## O interstitial in amorphous Ga-Zn-O (Ga:Zn = 2:1), peroxide when q = 0, with d(O–Ga) = 1.85, 1.97 Å for one O, d(O–Zn) = 2.03 Å and d(O–Ga) = 2.13 Å for the other, εF at the CBM, O-rich limit (½O2 reference)
DD-PBE0 results
remark: a learned potential made the glass; not checked against measurements, and a related check on crystals missed; a single hole may be bound too weakly; one site in one model
E^f (q = -1): 0.07 eV